SiO₂ (amorphous, Si-CH₃ coverage 4.1 nm⁻²), O atom (in a molecule with no bond to the surface; bonded to C; accepting an H bond from O) of intact adsorbed hexafluoroacetylacetone (enol), surface coverage 0.69 nm⁻² by r²SCAN ΔSCF on r²SCAN+rVV10 geometries (remark: its lab check passed, but had no case like this; one small patch, and a learned potential made the glass; at best metastable, as a reacted form is lower) → O 1s binding energy (referenced to the vacuum level of the adsorbate-free surface, calibrated to one measured line) 537.41 eV, O 1s core-level shift with respect to the substrate line 0.08 eV, initial-state O 1s chemical shift referenced to the substrate signal 0.69 eV, O 1s XPS shift due to final-state effects, measured from the substrate's own peak -0.61 eV